First-principles data

r2SCAN+rVV10 gives a freestanding (001)-oriented HfO2 thin film 6 cation layers thick, cut from the ferroelectric orthorhombic Pca2_1 phase ([001] polar axis, 1×2 in-plane cell, 1 F⁻ per 52 Å² cell added to the positive side, each paired with one F replacing O on the negative side) (remark: not checked against measurements) a mean bond length of F bound to 1 cation (at the polarization's negative face) of 1.99 Å, a mean Bader charge of F bound to 1 cation (at the polarization's negative face) of -0.76 e, an average metal–oxygen bond distance for O bonded to 2 cations at the negatively poled surface of 1.98 angstrom, an average net Bader charge of O with 2 cation neighbors at the P− surface of -1.23 e, an average metal–oxygen bond distance for O bonded to 3 cations at the negatively poled surface of 2.13 angstrom and an average net Bader charge of O with 3 cation neighbors at the P− surface of -1.32 e.

r2SCAN+rVV10 gives an m-Hf0.5Zr0.5O2 (-111) slab in vacuum (P21/c, 8 cation layers) (interleaved Hf and Zr planes, each face modified by 4 replacement(s) of one O with 2 F per 44 Å² cell) (remark: not checked against measurements) a mean bond length of F bound to 1 cation (at the face with the lower vacuum level) of 1.89 Å, a mean Bader charge of F bound to 1 cation (at the face with the lower vacuum level) of -0.65 e, a mean bond length of fluorine with 2 cation neighbours on the face of lower vacuum level E_vac of 2.14 angstrom, an average Bader charge of 2-fold cation-coordinated fluorine at the lower-vacuum-level surface of -0.74 e, a mean bond length of fluorine with 3 cation neighbours on the face of lower vacuum level E_vac of 2.27 angstrom and an average Bader charge of 3-fold cation-coordinated fluorine at the lower-vacuum-level surface of -0.77 e.

r2SCAN+rVV10 predicts that an m-ZrO2 (111) slab in vacuum (P21/c, 5 cation layers) (exchange of one O for 2 F on both faces, 1 per face per 49 Å² cell) (remark: not checked against measurements) has an average bond length of surface F bonded to 1 cation of 1.93 angstrom, an average net Bader charge of F with 1 cation neighbor at the surface of -0.71 e, an average surface M–F_2c bond length of 2.15 angstrom, a mean QTAIM charge of surface F with 2 nearest-neighbour cations of -0.77 e, an average surface M–O_2c bond length of 2.00 angstrom and a mean QTAIM charge of surface O with 2 nearest-neighbour cations of -1.24 e.